DFT results

r²SCAN+rVV10 gives La6MgTe8 (Fm-3m) a bulk modulus B of 52 GPa. DFT-r2SCAN predicts that LaAuZn3 (Cmcm) has a bulk modulus B of 85 GPa. DFT-r2SCAN gives NaSn (I4_1/acd) a bulk modulus B of 19 GPa. DFT-r2SCAN gives Ru3PtAl4 (R-3m) a bulk modulus B of 222 GPa. DFT-r2SCAN predicts that La3Pt2Sn4 (C2/m) has a bulk modulus B of 71 GPa. r²SCAN+U predicts that GaCr(BO3)2 (R-3) has a bulk modulus B of 215 GPa. DFT-r2SCAN predicts that Y3GaC (Imma) has a bulk modulus B of 82 GPa. DFT-r2SCAN predicts that ordered ZrIn0.5Ga0.5 (P4/mmm) has a bulk modulus B of 106 GPa.